Simulation summary

Formula  Symmetry  Method  max. long-lived d moment (PM state) [μ_B]  Maximum equal-time d-shell moment [μ_B]  Quasiparticle mass enhancement
FeTi2Si2  C2/m, No. 12  PBEsol+DMFT  0.181  1.670  1.245